First-principles data

[rVV10] C₁₄H₂₂Cl₂Cu₂N₄O₂ (P1̄, triclinic): computed band gap = 0.86 eV
[optB88-vdW] Ca₂Pd₃O₅ (Cmmm, orthorhombic), under 15 GPa: computed band gap = 0.00 eV
[HSE06+D3(BJ)] Zr₃S₃Se₂Te (P3m1, trigonal), (0001) biaxial strain, ε = -0.8%: computed band gap = 0.00 eV
[GAM] B2Al2P3Sb (Cm): computed band gap = 0.75 eV